Simulation summary

We ran DFT (LDA) on hexagonal ordered WS₀.₅Se₁.₅ (P6̄m2) (remark: doubtful: it includes the strain energy of another functional's geometry) and found that its formation energy is -0.7 eV per atom.
We ran DFT-PBEsol on cobalt(II) chromite spinel and found that its formation energy is -1.6 eV per atom. Experimentally, it has a formation enthalpy of -1437.5 kJ/mol (298.15 K).
When orthorhombic NiCoFe₂B₂ (Fmm2) is calculated with DFT (r2SCAN) (remark: doubtful: it includes the strain energy of another functional's geometry), the formation energy is -0.2 eV per atom.
When rhombohedral TiZrSn₂O₆ (R3m) is calculated with SevenNet-l3i5 (machine-learned potential), the formation energy is -2.3 eV per atom.
When hexagonal RuBNP (P6̄m2) is calculated with DFT (LDA) (remark: doubtful: it relaxed to a cell whose proportions differ from the given one's by over 8%), the formation energy is 0.3 eV per atom.
We ran DFT-PBEsol on BeZnSe2 (P3m1) and found that its formation energy is -0.7 eV per atom.
We ran PET-MAD-S 1.6 (machine-learned potential) on trigonal AlGaInN₃ (P3m1) and found that its formation energy is -0.7 eV per atom.
When rhombohedral CuSr₂O₂Br (R3̄m) is calculated with DFT-PBEsol, the formation energy is -2.2 eV per atom.